Compound	Symmetry	Theory	Result
MgBeS2 (magnesium beryllium sulfide)	Pmn2_1	r2SCAN+rVV10	mass density 2.52 g/cm³; formation energy with respect to competing phases 50 meV/atom; cohesive energy 4.38 eV/atom
FeO6Sb2Sc	P-1	r2SCAN+U+rVV10	mass density 5.20 g/cm³; formation energy with respect to competing phases 45 meV/atom
AlTi3S6 (aluminum titanium sulfide)	P-1	DFT (r2SCAN)	mass density 3.36 g/cm³; formation energy with respect to competing phases 59 meV/atom; cohesive energy 5.02 eV/atom
MnRuCu3As (manganese ruthenium copper arsenide)	Cmcm	DFT (r2SCAN)	mass density 8.57 g/cm³; formation energy with respect to competing phases 56 meV/atom; cohesive energy 4.15 eV/atom; electronic density of states at the Fermi level N(E_F) 0.34 per eV per atom
TiNiSi (titanium nickel silicide)	P-62m	DFT (r2SCAN)	mass density 5.76 g/cm³; formation energy with respect to competing phases 42 meV/atom; cohesive energy 5.49 eV/atom; electronic density of states at the Fermi level N(E_F) 0.49 per eV per atom
Au2IrWSe6 (gold iridium tungsten selenide)	P-1	r2SCAN+rVV10	mass density 8.97 g/cm³; formation energy with respect to competing phases 56 meV/atom; cohesive energy 4.29 eV/atom
Mn-Pd-Ga compound Mn3PdGa8	P4/mmm	DFT (r2SCAN)	mass density 6.83 g/cm³; formation energy with respect to competing phases 55 meV/atom; cohesive energy 3.24 eV/atom; electronic density of states at the Fermi level N(E_F) 0.36 per eV per atom
CuAuVO5	Cmme	r2SCAN+U	mass density 5.80 g/cm³